β-Ga<sub>2</sub>O<sub>3</sub>/β-Ga<sub>1.75</sub>In<sub>0.25</sub>O<sub>3</sub> heterojunction, strained to β-Ga<sub>2</sub>O<sub>3</sub> (010) | a dielectric-dependent hybrid with spin–orbit coupling (remark: this method failed a lab check: barrier for holes) | hole barrier from the first layer into the second 0.0427 eV
CaZrO3/Pb0.5Ca0.5SnO3 heterojunction, strained to Pb0.5Ca0.5SnO3 (001) | a dielectric-dependent hybrid with spin–orbit coupling | hole barrier from the first layer into the second -1.15 eV | calculated first layer's gap 6.15 eV | calculated second layer's gap 3.34 eV
YLuO<sub>3</sub>/SrZrO<sub>3</sub> heterojunction, strained to BaSn<sub>0.5</sub>Ti<sub>0.5</sub>O<sub>3</sub> (001) | a dielectric-dependent hybrid with spin–orbit coupling | hole barrier from the first layer into the second 0.954 eV | calculated first layer's gap 6.36 eV | calculated second layer's gap 5.91 eV
ZnO/Zn<sub>0.75</sub>Mg<sub>0.25</sub>O heterojunction, strained to Al<sub>0.375</sub>Ga<sub>0.625</sub>N (10−10) | HSE06 with spin–orbit coupling (remark: this method failed a lab check: barrier for holes) | hole barrier from the first layer into the second 0.251 eV
Ga<sub>0.4375</sub>Al<sub>0.5625</sub>N/GaN heterojunction, strained to GaN (10−10) | HSE06 with spin–orbit coupling (remark: this method failed a lab check: barrier for holes) | hole barrier from the first layer into the second -0.337 eV
Pb<sub>0.5</sub>Ba<sub>0.5</sub>SnO<sub>3</sub>/BaSnO<sub>3</sub> heterojunction, strained to SrHfO<sub>3</sub> (001) | a dielectric-dependent hybrid with spin–orbit coupling | hole barrier from the first layer into the second 0.475 eV | calculated first layer's gap 3.04 eV | calculated second layer's gap 3.26 eV
BaZrO<sub>3</sub>/SrZrO<sub>3</sub> heterojunction, strained to LaInO<sub>3</sub> (001) | a dielectric-dependent hybrid with spin–orbit coupling | hole barrier from the first layer into the second 0.137 eV | calculated first layer's gap 5.27 eV | calculated second layer's gap 5.92 eV
Ga<sub>0.8125</sub>Al<sub>0.1875</sub>N/Al<sub>0.75</sub>In<sub>0.25</sub>N heterojunction, strained to GaN (10−10) | HSE06 with spin–orbit coupling (remark: this method failed a lab check: barrier for holes) | hole barrier from the first layer into the second 0.180 eV
SrZrO<sub>3</sub>/BaTiO<sub>3</sub> heterojunction, strained to LaScO<sub>3</sub> (001) | a dielectric-dependent hybrid with spin–orbit coupling | hole barrier from the first layer into the second -0.929 eV | calculated first layer's gap 5.90 eV | calculated second layer's gap 3.10 eV
ZnO/Mg<sub>0.3125</sub>Cd<sub>0.125</sub>Zn<sub>0.5625</sub>O heterojunction, strained to ZnO (10−10) | HSE06 with spin–orbit coupling (remark: this method failed a lab check: barrier for holes) | hole barrier from the first layer into the second 0.190 eV
Ca<sub>0.5</sub>Pb<sub>0.5</sub>Zr<sub>0.75</sub>Hf<sub>0.25</sub>O<sub>3</sub>/PbTi<sub>0.25</sub>Zr<sub>0.75</sub>O<sub>3</sub> heterojunction, strained to CaZrO<sub>3</sub> (001) | a dielectric-dependent hybrid with spin–orbit coupling | hole barrier from the first layer into the second 0.233 eV | calculated first layer's gap 4.41 eV | calculated second layer's gap 2.98 eV
NaNbO3/LaAlO3 on LaAlO3(001) | a dielectric-dependent hybrid with spin–orbit coupling | hole barrier from the first layer into the second -0.0846 eV | calculated first layer's gap 3.53 eV | calculated second layer's gap 5.68 eV
In<sub>0.375</sub>Al<sub>0.375</sub>Ga<sub>0.25</sub>As<sub>0.0625</sub>P<sub>0.6875</sub>Sb<sub>0.25</sub>/InP heterojunction, strained to InP (001) | HSE06 with spin–orbit coupling | hole barrier from the first layer into the second 0.498 eV | calculated second layer's gap 1.38 eV
Bi0.5La0.5LuO3/Ba0.5Sr0.5Zr0.5Hf0.5O3 heterojunction, strained to Bi0.5La0.5LuO3 (001) | a dielectric-dependent hybrid with spin–orbit coupling | hole barrier from the first layer into the second 1.12 eV | calculated first layer's gap 3.99 eV | calculated second layer's gap 5.71 eV
AlN/GaN heterojunction, strained to Al<sub>0.625</sub>Ga<sub>0.375</sub>N (0001) | HSE06 with spin–orbit coupling (remark: this method failed a lab check: barrier for holes) | hole barrier from the first layer into the second -0.740 eV [experimental value: the interface of AlN with GaN (wurtzite): valence band offset = 0.7 eV (GaN's edge is the higher, film, after rough correction for strain-induced piezoelectric fields, XPS)]
Ge/Al<sub>0.0625</sub>Ga<sub>0.9375</sub>P<sub>0.6875</sub>Sb<sub>0.3125</sub> heterojunction, strained to GaAs (110) | HSE06 with spin–orbit coupling | hole barrier from the first layer into the second 0.445 eV | calculated first layer's gap 0.711 eV | calculated second layer's gap 1.48 eV
β-Al<sub>0.25</sub>In<sub>0.25</sub>Ga<sub>1.5</sub>O<sub>3</sub>/β-Al<sub>0.25</sub>In<sub>0.5</sub>Ga<sub>1.25</sub>O<sub>3</sub> heterojunction, strained to β-Al<sub>0.25</sub>In<sub>0.25</sub>Ga<sub>1.5</sub>O<sub>3</sub> (010) | a dielectric-dependent hybrid with spin–orbit coupling (remark: this method failed a lab check: barrier for holes) | hole barrier from the first layer into the second -0.111 eV
Ga<sub>0.9375</sub>Al<sub>0.0625</sub>N/Al<sub>0.875</sub>In<sub>0.125</sub>N heterojunction, strained to AlN (0001) | HSE06 with spin–orbit coupling (remark: this method failed a lab check: barrier for holes) | hole barrier from the first layer into the second 0.487 eV
NaNb<sub>0.75</sub>Ta<sub>0.25</sub>O<sub>3</sub>/SrGe<sub>0.25</sub>Ti<sub>0.75</sub>O<sub>3</sub> heterojunction, strained to KTa<sub>0.5</sub>Nb<sub>0.5</sub>O<sub>3</sub> (001) | a dielectric-dependent hybrid with spin–orbit coupling | hole barrier from the first layer into the second -0.181 eV | calculated first layer's gap 3.22 eV | calculated second layer's gap 3.46 eV
SrSnO<sub>3</sub>/KTaO<sub>3</sub> heterojunction, strained to GdScO<sub>3</sub> (001) | a dielectric-dependent hybrid with spin–orbit coupling | hole barrier from the first layer into the second -0.385 eV | calculated first layer's gap 4.50 eV | calculated second layer's gap 3.80 eV
Ge/In0.3125Al0.25Ga0.4375As on Ge(110) | HSE06 with spin–orbit coupling | hole barrier from the first layer into the second 0.556 eV | calculated first layer's gap 0.716 eV | calculated second layer's gap 1.29 eV
Al0.1875Ga0.8125N/Al0.25Ga0.75N on Al0.1875Ga0.8125N(0001) | HSE06 with spin–orbit coupling (remark: this method failed a lab check: barrier for holes) | hole barrier from the first layer into the second 0.0547 eV
La<sub>0.5</sub>Bi<sub>0.5</sub>Al<sub>0.75</sub>Sc<sub>0.25</sub>O<sub>3</sub>/Sr<sub>0.5</sub>Ba<sub>0.5</sub>TiO<sub>3</sub> heterojunction, strained to SrTiO<sub>3</sub> (001) | a dielectric-dependent hybrid with spin–orbit coupling | hole barrier from the first layer into the second 0.211 eV | calculated first layer's gap 4.23 eV | calculated second layer's gap 3.30 eV
Ge0.875Sn0.125/Si0.59375Ge0.28125Sn0.125 on Si0.5Ge0.5(001) | HSE06 with spin–orbit coupling | hole barrier from the first layer into the second 0.578 eV | calculated second layer's gap 0.716 eV